Simulation summary

CaPd2NiGa4 [R-3m], (10-10) surface, 6.0 Å film by HISS => work function φ 4.18 eV
Ca₃Co₂O₆ [R3̄c], manganese-on-cobalt substitution (MnCo) (site 1 of 2), substituted fraction x = 1/8 by GGA-PBEsol => N(E) within ~0.4 eV of E_F 0.291 states/eV per atom, spin polarization around the Fermi energy -55.07 %, M_tot per cell 14 μB, maximum local spin moment 2.637 μB
Ba3ZrRu2O9 [P63/mmc], Ag substituting for Ru, 1 in 4 by GGA-PBEsol => energy of substitution 3.68 eV
W2N3 [Cm], Sn substituting for W (site 1 of 3), 1 in 12 by PET-OMat-S (machine-learned potential) => energy of substitution 6.66 eV
LaMnNP [P4/nmm], Hf substituting for La, 1 in 8 by r²SCAN => N(E) within ~0.4 eV of E_F 0.238 states/eV per atom, spin polarization around the Fermi energy 1.57 %, M_tot per cell 15.18 μB, maximum local spin moment 2.142 μB
Ba3CoTa2O9 [P-3m1], neutral Ba vacancy (site 1 of 2), 30-atom cell by HSE => M_tot per cell 8 μB, maximum local spin moment 3.116 μB
AgHg₂BSe₄ [I4̄] by PET-OMat-S+D3(BJ) (machine-learned potential) (remark: without LO-TO splitting) => highest Γ-point phonon frequency 537 cm^-1
Ga₂Al₄P₃As₃ [Pmm2], neutral gallium-on-aluminum antisite (GaAl) (site 1 of 4), 24 atoms per supercell, pure elements as reference by HSE (remark: doubtful: it includes the strain energy of another functional's geometry) => energy of formation 0.37 eV
1T-VS2 [P-3m1], Al substituting for V, 25% Al by HSE06+D3(BJ) => M_tot per cell 2.463 μB, maximum local spin moment 1.146 μB
SrPo (001) surface [Fm3̄m], 10.1 Å thick film by rev-vdW-DF2 => valence band maximum below the vacuum level 4.61 eV
Ba₃SrPt₃ [R3̄] by PET-OMat-S (machine-learned potential) => lowest zone-center optical phonon frequency (negative if imaginary) 39.40 cm^-1
tolovkite (IrSbS) [P213], (001) surface, 15.1 Å film by TASK => calculated E_g (direct) 0.920 eV
YSc₂H₃I₆ [Cm] by DFT-LDA (remark: doubtful: it includes the strain energy of another functional's geometry) => mixing energy relative to ScHI₂ and YHI₂ in the R3m structure 7.523 meV/atom
Ag₃Te [Pm3̄m] by rev-vdW-DF2 (remark: doubtful) => N(E) within ~0.4 eV of E_F 0.230 states/eV per atom
Na₂AuCoO₄ (010) surface [Amm2], 5.4 Å thick film by GGA-PBEsol (remark: not the ground state) => surface formation energy 0.25 J m⁻²
InGa2P2As [Imm2] by HSE => B_0 76 GPa
Mg₄RhCu (100) surface [I422], 12.6 Å thick film by WC => N(E) within ~0.2 eV of E_F 0.442 states/eV per atom
CrGe2 [Pnma], (001) surface, 8.2 Å film by HSE12 => calculated band gap 0.00 eV
LaRhPdSbAs [P4/nmm] by MS-PBEl => N(E) within ~0.4 eV of E_F 0.417 states/eV per atom
NaCuTiF₆ [P312] by r²SCAN => hole effective mass (harmonic mean over directions) 4.734 m_0, median ħω of optical transitions 1.496 eV
La8AsTe4S3 [R-3m], neutral As interstitial, 32-atom cell, from the pure elements by GGA-PBEsol => energy of formation 2.18 eV
Sc2Co3Al, (10-10) film, about 9 Å thick (on the ordered crystal's own axes), with Ni for the outermost Co by GGA-PBEsol => mean nearest-neighbour distance 2.450 Å, distance between the outermost atomic planes 7.245 Å, nearest-neighbour separation between a substitutional atom and the host film 2.363 Å
IrNi₂ (001) surface [I4/mmm], 10.3 Å thick film by OFR2 => work function φ 4.83 eV
MgZn5S4Se2 [Cm], Ga substituting for Zn (site 4 of 5), 1 in 10 by r²SCAN => unit-cell edge length a 20.49 Å, cell length b 3.924 Å, c-axis length 6.418 Å, mean dopant–neighbour distance over the 4 closest atoms 2.512 Å, volumetric strain based on volume per atom 1.743 %
Sc₄Co₂Cu [R3̄m] by MS-PBEl => N(E) within ~0.2 eV of E_F 0.648 states/eV per atom
Cu₇GaSi₂ (100) surface [I4/mmm], 5.9 Å thick film by BEEF-vdW => N(E) within ~0.2 eV of E_F 0.313 states/eV per atom
wurtzite-derived BeSiN₂ (010) surface, 8.6 Å thick film by HSE12s => calculated band gap 4.90 eV
ZrMn2P2 [I4/mmm], (100) surface, 5.7 Å film by GGA-PBEsol => mean nearest-neighbour distance 2.317 Å, distance between the top and bottom atomic planes of the slab 3.978 Å, shortest nearest-neighbor distance 2.190 Å
Mg₂PtPd₃ [Cmmm], neutral palladium vacancy (VPd) (next to 4 Mg, 4 Pd and 4 Pt), periodic cell with 36 atoms by r2SCAN+D3(BJ)-ATM => N(E) within ~0.4 eV of E_F 0.455 states/eV per atom
Sr₃InO [Pm3̄m] by rSCAN => volume per atom 28.2 Å³/atom
IrGa4Al [I4/mcm] by PET-OMat-S (machine-learned potential) => volume per atom 17.0 Å³/atom
ZnMoO4 [P2/c], H substituting for O (2-fold site), 1 in 16 by HSE => energy of substitution 3.02 eV